DFT results

wurtzite InSb (P63mc, no. 186), ε_biax = +1% in the (10-10) plane by DFT (PBE) -> lowest zone-center optical phonon frequency (negative if imaginary) 29.41 1/cm
Ti4GeC3 (P-43m, no. 215) by GFN1-xTB (tight binding) -> lowest zone-center optical phonon frequency (negative if imaginary) 86.47 1/cm
Sr3Nb2O8 (R-3m, no. 166) by DFT (PBEsol) -> lowest zone-center optical phonon frequency (negative if imaginary) -106.7 1/cm
ordered W0.5Mo0.5S2 (P-6m2, no. 187), ε_biax = +0.5% in the (0001) plane by PBE+D3(BJ) -> lowest zone-center optical phonon frequency (negative if imaginary) 32.30 1/cm, orientationally averaged electronic relative permittivity εr,∞ 12.25, mean long-wavelength refractive index 3.500
InAg7O4 (C2/m, no. 12) by SevenNet-l3i5 (machine-learned potential) (remark: doubtful: it relaxed to a cell whose proportions differ from the given one's by over 8%) -> lowest zone-center optical phonon frequency (negative if imaginary) -34.03 1/cm
ordered CsI0.75Br0.25 (Im-3m, no. 229), pressure: 1.5 GPa by DFT (PBE) -> lowest zone-center optical phonon frequency (negative if imaginary) 22.10 1/cm, orientationally averaged electronic relative permittivity εr,∞ 3.370, mean long-wavelength refractive index 1.836, Δn (ne − no) 0.000
ZrNbN2 (P-6m2, no. 187), +4.5% axial strain in the [11-20] direction by DFT-LDA -> lowest zone-center optical phonon frequency (negative if imaginary) 148.1 1/cm
ordered LiCd0.5Zn0.5F3 (R3, no. 146) by DFT (PBEsol) -> lowest zone-center optical phonon frequency (negative if imaginary) 120.2 1/cm, orientationally averaged electronic relative permittivity εr,∞ 2.465
Zr2GeO6 (I4/mmm, no. 139) by rigid-ion Morse (force field) -> lowest zone-center optical phonon frequency (negative if imaginary) -172.6 1/cm
HfNbO4 (P-4m2, no. 115) by SevenNet-0 (machine-learned potential) -> lowest zone-center optical phonon frequency (negative if imaginary) 75.04 1/cm
Sr2HfMnO6 (P4/mmm, no. 123) by CHGNet 0.3.0 (machine-learned potential) (remark: not the ground state) -> lowest zone-center optical phonon frequency (negative if imaginary) -51.35 1/cm
Ca2Cd3Si (R-3m, no. 166) by PET-OMAD-S (machine-learned potential) -> lowest zone-center optical phonon frequency (negative if imaginary) 64.79 1/cm
ordered Sn0.125Si0.875 (Pmm2, no. 25) by DFT (PBE) -> lowest zone-center optical phonon frequency (negative if imaginary) 79.87 1/cm
ordered GaTe0.25Se0.25S0.5 (P3m1, no. 156) by PBE+D3(BJ) -> lowest zone-center optical phonon frequency (negative if imaginary) 23.43 1/cm
AuMnAs (P4/nmm, no. 129) by PET-OMat-S (machine-learned potential) (remark: not the ground state) -> lowest zone-center optical phonon frequency (negative if imaginary) 18.72 1/cm
Co2P (Fm-3m, no. 225), ε_biax = +1.5% in the (001) plane by PET-OMat-S (machine-learned potential) -> lowest zone-center optical phonon frequency (negative if imaginary) 270.2 1/cm
Fe3MnB2 (Fmm2, no. 42) by PET-OMat-S (machine-learned potential) -> lowest zone-center optical phonon frequency (negative if imaginary) 132.5 1/cm
Si2GeSn (P3m1), at 1 GPa by r2SCAN meta-GGA -> lowest zone-center optical phonon frequency (negative if imaginary) 56.23 1/cm
ordered Cd0.2Hg0.8S (R3m, no. 160) by SevenNet-0 (machine-learned potential) -> lowest zone-center optical phonon frequency (negative if imaginary) 13.20 1/cm
BaCdAsF (P4/nmm), on the lattice of BaCdPF by DFT (PBEsol) -> lowest zone-center optical phonon frequency (negative if imaginary) 66.43 1/cm
wurtzite GaN (P63mc), +2% biaxial strain in the (0001) plane by DFT (PBEsol) -> lowest zone-center optical phonon frequency (negative if imaginary) 140.1 1/cm, orientationally averaged electronic relative permittivity εr,∞ 6.022, mean long-wavelength refractive index 2.454 [experimental value: unstrained GaN (wurtzite, P63mc): electronic permittivity 5.4, refractive index 2.29 (at 1240 nm)]
rock-salt PbSe, ε_biax = +1.6% in the (001) plane by r2SCAN meta-GGA -> lowest zone-center optical phonon frequency (negative if imaginary) -31.92 1/cm
TiNbGe4 (F222, no. 22) by PET-MAD-S 1.6 (machine-learned potential) -> lowest zone-center optical phonon frequency (negative if imaginary) 97.81 1/cm
TaOs2Al (Fm-3m, no. 225), lattice fixed to that of VOs2Al by DFT (PBE) -> lowest zone-center optical phonon frequency (negative if imaginary) 195.9 1/cm